Simulation summary

## MgPt<sub>2</sub> intermetallic [No. 141], neutral Mg<sub>Pt</sub> center (next to 4 Mg and 8 Pt), 24-atom supercell
HSE06 hybrid DFT results
electronic density of states near the Fermi level (within about 0.4 eV): 0.307 states/eV per atom

## Hf<sub>2</sub>ZrIrAu<sub>2</sub>Al<sub>3</sub> [No. 38], neutral V<sub>Zr</sub> center, 36-atom supercell
r²SCAN+SOC results
electronic density of states near the Fermi level (within about 0.4 eV): 0.508 states/eV per atom

## Ti<sub>3</sub>Pt<sub>4</sub>Si<sub>4</sub> (titanium platinum silicide) [No. 12], neutral V<sub>Si</sub> center (next to 2 Pt, 1 Si and 6 Ti), 33-atom supercell
HSE06 hybrid DFT results
electronic density of states near the Fermi level (within about 0.4 eV): 0.306 states/eV per atom

## Ti<sub>2</sub>V<sub>3</sub>Fe intermetallic [No. 166], Mn<sub>Ti</sub> center, site fraction 1/8
r2SCAN meta-GGA results
electronic density of states near the Fermi level (within about 0.4 eV): 0.853 states/eV per atom
spin polarisation in the vicinity of the Fermi level: 22.23 %
maximum site-projected spin moment: 3.479 Bohr magnetons